Task: estimate the r²SCAN result for Zn8Si18O41(BO3)2 (space group C2).
Answer: clamped-ion dielectric permittivity ε(∞) 2.39, lowest Γ-point optical vibrational wavenumber 28 cm^-1 and frequency of the highest optical mode at the Γ point (LO–TO splitting included) 1433 cm^-1

Q: What does r²SCAN give for ordered Sc0.125Al0.875N (space group P3m1)?
A: The clamped-ion dielectric permittivity ε(∞) is 4.52, the lowest Γ-point optical vibrational wavenumber is 202 cm^-1, the frequency of the highest optical mode at the Γ point (LO–TO splitting included) is 894 cm^-1 and the mean infrared-active phonon frequency is 612 cm^-1.

Q: What does r²SCAN give for cubic BaZrO3 (space group Pm-3m)?
A: The clamped-ion dielectric permittivity ε(∞) is 4.48, the lowest Γ-point optical vibrational wavenumber is 104 cm^-1, the frequency of the highest optical mode at the Γ point (LO–TO splitting included) is 691 cm^-1 and the mean infrared-active phonon frequency is 126 cm^-1.
Measurements on it find an electronic permittivity of 4.

Q: What does r²SCAN give for ZnAl2TiN4 (space group Pmn2_1)?
A: The clamped-ion dielectric permittivity ε(∞) is 5.60, the lowest Γ-point optical vibrational wavenumber is 142 cm^-1, the frequency of the highest optical mode at the Γ point (LO–TO splitting included) is 873 cm^-1 and the mean infrared-active phonon frequency is 497 cm^-1.

Task: estimate the r²SCAN result for Cu2B2SeS3 (space group C2).
Answer: clamped-ion dielectric permittivity ε(∞) 8.08, lowest Γ-point optical vibrational wavenumber 90 cm^-1, frequency of the highest optical mode at the Γ point (LO–TO splitting included) 669 cm^-1 and mean infrared-active phonon frequency 388 cm^-1

Task: estimate the PBEsol+U result for ordered Cs0.5Rb1.5Ba2FeNb3O12 (space group R3m).
Answer: clamped-ion dielectric permittivity ε(∞) 6.26, lowest Γ-point optical vibrational wavenumber 75 cm^-1, frequency of the highest optical mode at the Γ point (LO–TO splitting included) 811 cm^-1 and mean infrared-active phonon frequency 92 cm^-1

Task: estimate the r²SCAN result for BiAsO3 (space group P2_1).
Answer: clamped-ion dielectric permittivity ε(∞) 4.91

Task: estimate the r²SCAN result for NaLi5Zn3S6 (space group P31m).
Answer: clamped-ion dielectric permittivity ε(∞) 4.51, lowest Γ-point optical vibrational wavenumber 107 cm^-1, frequency of the highest optical mode at the Γ point (LO–TO splitting included) 478 cm^-1 and mean infrared-active phonon frequency 216 cm^-1

Q: What does r2SCAN+U give for V2Mo3O14 (space group P2/c)?
A: The clamped-ion dielectric permittivity ε(∞) is 5.20, the lowest optical phonon frequency is 40 cm^-1, the frequency of the highest optical mode at the Γ point (LO–TO splitting included) is 1069 cm^-1, the largest principal refractive index is 2.50 and the max. principal BEC of Mo is 11.93 e.

Q: What does r2SCAN+U give for W3TeO12 (space group R-3)?
A: The clamped-ion dielectric permittivity ε(∞) is 6.03, the lowest optical phonon frequency is -114 cm^-1, the frequency of the highest optical mode at the Γ point (LO–TO splitting included) is 1044 cm^-1, the largest principal refractive index is 2.46 and the max. principal BEC of W is 11.21 e.

Task: estimate the r2SCAN0 result for Y2W3O12 (space group P-1).
Answer: clamped-ion dielectric permittivity ε(∞) 2.94, lowest Γ-point optical vibrational wavenumber 48 cm^-1 and frequency of the highest optical mode at the Γ point (LO–TO splitting included) 1046 cm^-1

Q: What does r2SCAN+U give for UWO6 (space group R-3)?
A: The clamped-ion dielectric permittivity ε(∞) is 6.41, the lowest optical phonon frequency is 97 cm^-1, the frequency of the highest optical mode at the Γ point (LO–TO splitting included) is 956 cm^-1, the largest principal refractive index is 2.56 and the max. principal BEC of W is 11.51 e.

Task: estimate the r²SCAN result for kyanite (Al2SiO5) (space group P-1).
Answer: clamped-ion dielectric permittivity ε(∞) 2.92, lowest Γ-point optical vibrational wavenumber 179 cm^-1, frequency of the highest optical mode at the Γ point (LO–TO splitting included) 1095 cm^-1 and mean infrared-active phonon frequency 458 cm^-1

Task: estimate the PBEsol+U result for CrTaO4 (space group P2/c).
Answer: clamped-ion dielectric permittivity ε(∞) 6.09, lowest Γ-point optical vibrational wavenumber 113 cm^-1, frequency of the highest optical mode at the Γ point (LO–TO splitting included) 805 cm^-1, static birefringence 1.23 and ω_min of the polar optical modes 186 cm^-1

Task: estimate the r2SCANh result for Li5Sc4TiIr4InSn5 (space group I-4).
Answer: clamped-ion dielectric permittivity ε(∞) 18.08, lowest Γ-point optical vibrational wavenumber 84 cm^-1 and frequency of the highest optical mode at the Γ point (LO–TO splitting included) 410 cm^-1

Task: estimate the HSE06, on the structure from r2SCAN+U result for Ni2Ge3O8 (space group C2/m).
Answer: clamped-ion dielectric permittivity ε(∞) 3.77

Q: What does r²SCAN give for CaDyTiNbO4N2 (space group Pc)?
A: The clamped-ion dielectric permittivity ε(∞) is 7.13, the lowest Γ-point optical vibrational wavenumber is -22 cm^-1 and the frequency of the highest optical mode at the Γ point (LO–TO splitting included) is 927 cm^-1.

Q: What does r²SCAN give for Al4Si3N8 (space group P3m1)?
A: The clamped-ion dielectric permittivity ε(∞) is 4.25, the lowest Γ-point optical vibrational wavenumber is 166 cm^-1 and the frequency of the highest optical mode at the Γ point (LO–TO splitting included) is 1113 cm^-1.

Q: What does r²SCAN give for MgBeSiO4 (space group Pnma)?
A: The clamped-ion dielectric permittivity ε(∞) is 2.72, the lowest Γ-point optical vibrational wavenumber is 89 cm^-1 and the frequency of the highest optical mode at the Γ point (LO–TO splitting included) is 1154 cm^-1.

Q: What does r²SCAN give for ScAl16N17 (space group Cmc21)?
A: The clamped-ion dielectric permittivity ε(∞) is 4.35, the lowest Γ-point optical vibrational wavenumber is 75 cm^-1 and the frequency of the highest optical mode at the Γ point (LO–TO splitting included) is 918 cm^-1.

Task: estimate the r2SCANh result for BaWON2 (space group Pna2_1).
Answer: clamped-ion dielectric permittivity ε(∞) 6.57, lowest Γ-point optical vibrational wavenumber 91 cm^-1 and frequency of the highest optical mode at the Γ point (LO–TO splitting included) 1040 cm^-1

Q: What does r²SCAN give for BaSeO3 (space group Cc)?
A: The clamped-ion dielectric permittivity ε(∞) is 3.48, the lowest Γ-point optical vibrational wavenumber is 72 cm^-1, the frequency of the highest optical mode at the Γ point (LO–TO splitting included) is 796 cm^-1 and the mean infrared-active phonon frequency is 111 cm^-1.

Q: What does r²SCAN give for Cs2LiPO4 (space group Cmc2_1)?
A: The clamped-ion dielectric permittivity ε(∞) is 2.65, the lowest Γ-point optical vibrational wavenumber is 46 cm^-1 and the frequency of the highest optical mode at the Γ point (LO–TO splitting included) is 1065 cm^-1.

Q: What does r2SCANh give for Ca5Ge4Te9 (space group P-3m1)?
A: The clamped-ion dielectric permittivity ε(∞) is 10.59, the lowest Γ-point optical vibrational wavenumber is 24 cm^-1 and the frequency of the highest optical mode at the Γ point (LO–TO splitting included) is 231 cm^-1.

Task: estimate the r²SCAN result for CaTa2O6 (space group P-31m).
Answer: clamped-ion dielectric permittivity ε(∞) 3.97, lowest Γ-point optical vibrational wavenumber -30 cm^-1 and frequency of the highest optical mode at the Γ point (LO–TO splitting included) 759 cm^-1

Task: estimate the r²SCAN result for Ca3SnTe4 (space group Pm-3m).
Answer: clamped-ion dielectric permittivity ε(∞) 12.91

Task: estimate the r2SCANh result for NdWN3 (space group Pna2_1).
Answer: clamped-ion dielectric permittivity ε(∞) 10.39 and lowest Γ-point optical vibrational wavenumber 81 cm^-1

Q: What does HSE06 give for Bi2ZnTiO6 (space group R3)?
A: The clamped-ion dielectric permittivity ε(∞) is 5.39, the lowest Γ-point optical vibrational wavenumber is 77 cm^-1 and the frequency of the highest optical mode at the Γ point (LO–TO splitting included) is 717 cm^-1.

Q: What does r²SCAN give for Sr2Nb2O7 (space group Ima2)?
A: The clamped-ion dielectric permittivity ε(∞) is 4.59, the lowest Γ-point optical vibrational wavenumber is 52 cm^-1, the frequency of the highest optical mode at the Γ point (LO–TO splitting included) is 869 cm^-1 and the mean infrared-active phonon frequency is 92 cm^-1.

Q: What does r²SCAN give for Hf3Ni3Sb4 (space group I-43d)?
A: The clamped-ion dielectric permittivity ε(∞) is 28.15, the lowest Γ-point optical vibrational wavenumber is 76 cm^-1 and the frequency of the highest optical mode at the Γ point (LO–TO splitting included) is 283 cm^-1.

Task: estimate the HSEsol result for Ag2SiTe2Se (space group Cmc21).
Answer: clamped-ion dielectric permittivity ε(∞) 8.63, lowest Γ-point optical vibrational wavenumber 24 cm^-1 and frequency of the highest optical mode at the Γ point (LO–TO splitting included) 406 cm^-1

Q: What does HSE06 give for Ca2Mg2(CN2)N2 (space group R-3m)?
A: The clamped-ion dielectric permittivity ε(∞) is 4.10, the lowest Γ-point optical vibrational wavenumber is 96 cm^-1 and the frequency of the highest optical mode at the Γ point (LO–TO splitting included) is 2285 cm^-1.